Calculated properties

PBEsol run on cubic Cu (copper) (No. 225), [010]-oriented step edge on the (100) face, vicinal (501), 8.9 Å terraces, step height 1 ML, no reconstruction, avg. over Cu sites with CN = 8 for r_cut = 3.03 Å finished: outward relaxation perpendicular to the vicinal surface relative to the bulk-terminated position = -0.06 angstrom, average bond length change relative to bulk = -1.1 %, occupied d-band center relative to the Fermi level = -2.46 eV
PBEsol run on hexagonal Ru (elemental ruthenium) (No. 194), step edge parallel to [-12-10] (vicinal tilt toward (0001)) between (10-11) terraces, (30-34) vicinal slab, no reconstruction, step height 1 layer, terrace width 15.6 Å, short first interlayer spacing on the terrace, lowest-energy step-edge termination (PBEsol), minimum coordination number 7 at Ru, mean for Ru sites of coordination number 8 within 3.15 Å finished: outward relaxation perpendicular to the vicinal surface relative to the bulk-terminated position = -0.10 angstrom, average bond length change relative to bulk = -1.5 %, occupied d-band center relative to the Fermi level = -2.62 eV